1. Σ13(510) W grain boundary with Si at interstitial site 3: r2SCAN meta-GGA grain boundary segregation energy per defect -0.1 eV, E_GB 2.41 J m-2, grain boundary excess volume 0.820 Å
2. (10-14) ruthenium grain boundary containing an interstitial oxygen impurity in cavity 1: r2SCAN meta-GGA grain boundary segregation energy per defect -2.55 eV, E_GB 0.36 J m-2, grain boundary excess volume 0.466 Å
3. Σ9(114) grain boundary in Cu with O at interstitial site 1: PET-MAD (a learned potential) grain boundary segregation energy per defect -0.63 eV, E_GB 0.31 J m-2, grain boundary excess volume 0.480 Å
4. Σ = 7 (123) CSL boundary in iridium decorated with Si in interstice 2 and C in interstice 3: r2SCAN meta-GGA grain boundary segregation energy per defect -0.96 eV, grain boundary excess volume 0.994 Å
5. Σ5(210) grain boundary in Ir with P at interstitial site 1 and B at interstitial site 2 (2-fold supercell): r²SCAN (VASP, on a learned potential's structure, cutoff ev: 450, mesh ang: 32) grain boundary segregation energy per defect -1.75 eV
6. a Σ27(552) grain boundary in Mo with S in hole 1: r2SCAN meta-GGA grain boundary segregation energy per defect -2.67 eV, E_GB 1.09 J m-2, grain boundary excess volume 0.569 Å, specific GB resistivity γ 0.862 fΩ m²
7. a Σ11(113) grain boundary in Cu with C in hole 1 and C for its roomy atom and S for its tight atom, in a 3-fold cell: HSE06 (VASP, on a learned potential's structure, coarse mesh) grain boundary segregation energy per defect -0.8 eV
8. a Σ5(210) grain boundary in Ir with S for its roomy atom: r²SCAN (VASP, on a learned potential's structure, coarse mesh, spin orbit: True) grain boundary segregation energy per defect -2.17 eV
9. Σ17(410) copper grain boundary with one carbon atom in interstice 2 and another replacing the host atom at the spacious site: r2SCAN meta-GGA grain boundary segregation energy per defect -1.21 eV, E_GB -0.49 J m-2, grain boundary excess volume 1.07 Å
10. Σ9(221) grain boundary in Co with N at interstitial site 1: r²SCAN (VASP, cutoff ev: 450, mesh ang: 32) grain boundary segregation energy per defect -0.67 eV
11. S-doped Cu Σ27(115) grain boundary (open substitutional site, 2× cell): r2SCAN meta-GGA grain boundary segregation energy per defect -0.64 eV, E_GB 0.5 J m-2, grain boundary excess volume 0.811 Å
12. Cu Σ5(310) grain boundary co-doped with one C atom in void 1 and one O atom in place of Cu at the roomy site: r2SCAN meta-GGA grain boundary segregation energy per defect -0.73 eV, E_GB -0.19 J m-2, grain boundary excess volume 1.31 Å
13. S-substituted (10-12) grain boundary of Ru (large-volume site): r2SCAN meta-GGA grain boundary segregation energy per defect -0.91 eV, E_GB 0.15 J m-2, grain boundary excess volume 1.14 Å, specific GB resistivity γ 0.698 fΩ m²
14. a Σ5(310) grain boundary in W with C in hole 1: HSE06 (our DFT code, on a learned potential's structure, mesh ang: 24) grain boundary segregation energy per defect -2.84 eV, E_GB -0.29 J m-2
15. a Σ11(332) grain boundary in Mo with its roomy atom taken out: r²SCAN (our DFT code, on a learned potential's structure, grain ang: 15, mesh ang: 48, relaxed ang: 10) grain boundary segregation energy per defect -3.09 eV
16. a Σ11(113) grain boundary in Ir with N in hole 1, in a 2-fold cell: LDA (VASP, on a learned potential's structure, spin orbit: True) grain boundary segregation energy per defect 0.19 eV, E_GB 0.73 J m-2
17. a Σ11(332) grain boundary in Rh, second form, with C in hole 1 and S for its roomy atom and C for its tight atom: r²SCAN (our DFT code, on a learned potential's structure, mesh ang: 32) grain boundary segregation energy per defect -0.41 eV, E_GB 0.88 J m-2
18. Ru (20-21) GB with S_i (site 1) + O_Ru (loose site): HSE06 (our DFT code, on a learned potential's structure, mesh ang: 32) grain boundary segregation energy per defect -1.58 eV, E_GB -1.03 J m-2
19. (10-11) grain boundary in Ru with C at interstitial site 3, in a 2-fold supercell: r²SCAN (VASP, on a learned potential's structure, grain ang: 14, mesh ang: 32, relaxed ang: 10) grain boundary segregation energy per defect -0.29 eV, E_GB 0.44 J m-2
20. Cu Σ5(310) grain boundary co-doped with one S atom in void 1 and one O atom in place of Cu at the roomy site: r²SCAN (our DFT code, on a learned potential's structure, mesh ang: 45) grain boundary segregation energy per defect -1.06 eV, E_GB -0.72 J m-2
21. vacancy-containing Ru (11-22) grain boundary (large-volume Ru site vacant): r2SCAN meta-GGA grain boundary segregation energy per defect -0.224 eV, E_GB 2.53 J m-2, grain boundary excess volume 0.578 Å, specific GB resistivity γ 0.634 fΩ m²
22. Σ11(113) grain boundary in rhodium with hydrogen occupying interstitial position 1: r²SCAN (VASP, on a learned potential's structure, cutoff ev: 450, mesh ang: 32, semicore: True) grain boundary segregation energy per defect -0.18 eV
23. Σ13(510) Mo grain boundary with S and O at interstitial sites 1 and 2, respectively: LDA (VASP, on a learned potential's structure, mesh ang: 32) grain boundary segregation energy per defect -2.53 eV
24. Σ9(114) GB in tungsten containing a monovacancy at the large-volume site: PET-MAD (a learned potential) grain boundary segregation energy per defect -3.16 eV, grain boundary excess volume 0.329 Å